Simulation summary

Crystal	Symmetry	Case	Theory	Remark	Result
Ru (ruthenium metal)	No. 194	brittle cleavage along a (0001) sheet of Co solutes occupying Ru lattice sites, Γ_Co = 5.26 nm⁻² (1 per 3 primitive 2D cells), cell charge q = 0, cleaved between atomic planes spaced by 2.13 Å	r2SCAN meta-GGA	-	largest local moment μ_max for a cleavage gap opened by 0.25 Å without relaxation 1.89 μ_B; largest local moment μ_max for a cleavage gap opened by 0.45 Å without relaxation 1.97 μ_B; largest local moment μ_max for a cleavage gap opened by 0.55 Å without relaxation 1.99 μ_B; largest local moment μ_max for a cleavage gap opened by 0.65 Å without relaxation 2.00 μ_B; largest local moment μ_max for a cleavage gap opened by 0.9 Å without relaxation 2.02 μ_B; largest local moment μ_max for a cleavage gap opened by 1.4 Å without relaxation 2.06 μ_B
HfN (hafnium mononitride)	No. 225	free-standing [111] nanowire (d = 0.43 nm), modeled as a periodic Hf5N5 cell of 10 atoms	r2SCAN meta-GGA	magnetic here, unlike the bulk, perhaps spuriously; not relaxed again in its lowest spin state; another spin state competes; a lower magnetic state may have been missed	maximum magnetic moment per atomic site 0.24 μ_B; lowest site magnetic moment (largest moment taken as positive) -0.03 μ_B; net magnetic moment per 10-atom cell (sum of atomic moments) 0.63 μ_B